Within r²SCAN, Bi2Ni4Zr2HfSb2 (No. 121) (remark: without LO-TO splitting) is found to have an ω_max(Γ) of 240 1/cm.
CdZnTeSe (I212121) was studied in r2SCAN+rVV10 and r2SCAN, where its k²_max (thickness-shear mode) equals 0.3 %, its maximum clamped-film piezoelectric constant e31,f equals 0.09 C m⁻² and its highest figure of merit for piezoelectric energy harvesting equals 0.09 GPa.
ordered Sr0.5Ca0.5O (No. 166) was studied in r²SCAN, where its effective LO phonon energy ħω_LO equals 64 meV.
Cu3TeS3Cl (No. 160) was studied in r²SCAN, where its maximum longitudinal piezoelectric stress coefficient equals 0.18 C m⁻², its longitudinal piezoelectric d constant maximised over direction equals 5.6 pC/N, its largest shear component of the piezoelectric strain tensor equals 13.5 pC/N, its magnitude of the hydrostatic piezoelectric coefficient dh equals 1.2 pC/N, its maximum longitudinal piezoelectric voltage coefficient g33* equals 55.6 mV m/N and its highest electromechanical coupling constant K² (thickness mode) equals 0.4 %.
Within r²SCAN, Mo2Cu3O9 (No. 2) is found to have a phonon cut-off frequency ν_max of 982 1/cm, a frequency of the uppermost LO branch as q → 0 of 982 1/cm, a ⟨ωph⟩ of 367 1/cm, a Debye temperature θD from the average phonon frequency of 704 K, a largest gap in the phonon spectrum of 125 1/cm and a zero-point energy of 68.2 meV per atom.
Within r²SCAN, spinel nickel cobalt sulphide is found to have an electron-phonon interaction constant λel-ph of 0.34, a partial λ of the lowest three phonon branches relative to λ_tot of 19 %, a SC transition temperature (Tc) of 0.00 K, an anisotropic superconducting transition temperature of 0.11 K, a phonon-enhanced Sommerfeld coefficient of 10 mJ/(K² mol of formula units) and a spin-summed density of states at the Fermi energy of 0.47 per eV per atom.
ThRhSb (F-43m) (at 600 K) was studied in r2SCAN+rVV10, where its median phonon mean free path for heat conduction equals 8.8 nm, its median group velocity vg of the heat carriers equals 2.1 km/s and its median phonon scattering time for heat-carrying modes equals 3.8 ps.
GdP5 (No. 11) was studied in r²SCAN (remark: may be too low, without LO-TO splitting), where its phonon cut-off frequency ν_max equals 504 1/cm.
ordered Cd0.5Zn0.5GeP2 (No. 82) was studied in HSE06+SOC, where its intrinsic electron or hole concentration at 900 K equals 7.3e+14 per cm³.
NaLiS (P4/nmm) (at 600 K) was studied in r²SCAN, where its κL equals 2.0 W/(m K), its monoisotopic lattice thermal conductivity equals 2.0 W/(m K), its phonon thermal conductivity for a grain size of 100 nm equals 1.8 W/(m K), its lattice component of thermal diffusivity equals 0.87 mm²/s, its isochoric heat capacity Cv equals 2.30 MJ/(m³ K) and its heat-capacity-weighted relative anharmonic linewidth (% of phonon frequency) equals 7.1.
Ga2Si2O7 (No. 14) was studied in r²SCAN, where its rms displacement u_rms of O along [100] at T = 298 K equals 0.085 angstrom, its √⟨u_b²⟩ of O at 298 K equals 0.080 angstrom and its r.m.s. amplitude of thermal vibration of O along the c-axis at T = 298 K equals 0.081 angstrom.
As measured, Sb2S3 (Pnma) has a static permittivity of 15 (in the basal plane). Within r2SCAN and r2SCAN+rVV10, diantimony trisulfide (No. 12) is found to have a static εr of 38.7.
Holes in calcium nitride chloride (No. 166) was studied in r2SCAN+SOC (remark: The holes are so heavy that they may hop rather than move in bands, which the calculation assumes), where its thermopower at room temperature for a doping level of 1e+18 cm⁻³ equals 846 μV K⁻¹, its thermopower at room temperature for a doping level of 1e+19 cm⁻³ equals 647 μV K⁻¹, its thermopower at room temperature for a doping level of 1e+20 cm⁻³ equals 449 μV K⁻¹ and its thermopower at room temperature for a doping level of 1e+21 cm⁻³ equals 251 μV K⁻¹.
Holes in strontium gallate (No. 14) was studied in HSE06+SOC (remark: The holes are so heavy that they may hop rather than move in bands, which the calculation assumes), where its thermopower at room temperature for a doping level of 1e+18 cm⁻³ equals 740 μV K⁻¹, its thermopower at room temperature for a doping level of 1e+19 cm⁻³ equals 542 μV K⁻¹, its thermopower at room temperature for a doping level of 1e+20 cm⁻³ equals 342 μV K⁻¹ and its thermopower at room temperature for a doping level of 1e+21 cm⁻³ equals 130 μV K⁻¹.
antiperovskite InNd3N (No. 221) was studied in r²SCAN, where its plasma energy ħω_p equals 3.2 eV, its root mean square electron velocity on the Fermi surface equals 0.53 ×10⁶ m/s, its Allen–Dynes logarithmically averaged phonon energy equals 15 meV, its λ-weighted rms phonon frequency √⟨ω²⟩ equals 24 meV, its λ⟨(ħω)²⟩ equals 150 meV² and its phonon energy at which the cumulative electron-phonon coupling λ(ω) reaches half its total equals 13 meV.
Li2SrSiO4 (P3121) (at 600 K) was studied in r²SCAN, where its median phonon mean free path for heat conduction equals 11 nm, its median group velocity vg of the heat carriers equals 3.7 km/s and its median phonon scattering time for heat-carrying modes equals 3.2 ps.
Within HSE06+SOC, CdSnSbP (Cc) is found to have an electrical conductivity per relaxation time σ/τ of the undoped material at room temperature of 1.3e-05 ×10¹⁸ per Ω m s, an electrical conductivity per relaxation time σ/τ of the undoped material at 600 K of 0.0093 ×10¹⁸ per Ω m s and an electrical conductivity per relaxation time σ/τ of the undoped material at 900 K of 0.11 ×10¹⁸ per Ω m s.
CdSiSb2 (No. 122) was studied in r²SCAN, where its temperature coefficient of the valence band edge at room temperature (fixed lattice) equals 0.05 meV/K, its zero-point renormalization of the valence band maximum at fixed lattice parameters equals 10 meV and its VB edge energy shift ΔEv at room temperature excluding lattice expansion equals 20 meV.
TaCrSr2O6 (No. 225) was studied in PBEsol+U (remark: has imaginary modes; without LO-TO splitting), where its ω_max(Γ) equals 860 1/cm.
PdMg2F8 (No. 12) (for T = 300 K) was studied in r²SCAN, where its median phonon mean free path for heat conduction equals 27 nm, its median group velocity vg of the heat carriers equals 2.7 km/s and its median phonon scattering time for heat-carrying modes equals 9.0 ps.
Within r²SCAN, PtCr3 (No. 223) (remark: without LO-TO splitting) is found to have an ω_max(Γ) of 280 1/cm.
magnesium molybdate (No. 63) was studied in r²SCAN (remark: without LO-TO splitting), where its ω_max(Γ) equals 971 1/cm.
Within r²SCAN, Tb2GeB2O8 (No. 60) (for T = 600 K) is found to have a median phonon mean free path for heat conduction of 20 nm, a median group velocity vg of the heat carriers of 2.6 km/s and a median phonon scattering time for heat-carrying modes of 7.1 ps.
Within r²SCAN, GaPO2S2 (No. 5) (remark: signs depend on the cell's orientation) is found to have a piezoelectric matrix element d14 (strain-charge form) of -2.6 pC/N, a piezoelectric matrix element d16 (strain-charge form) of -4.9 pC/N, a piezoelectric matrix element d21 (strain-charge form) of 3.7 pC/N, a piezoelectric matrix element d22 (strain-charge form) of -1.4 pC/N, a piezoelectric matrix element d23 (strain-charge form) of -4.4 pC/N and a piezoelectric matrix element d25 (strain-charge form) of -11.1 pC/N.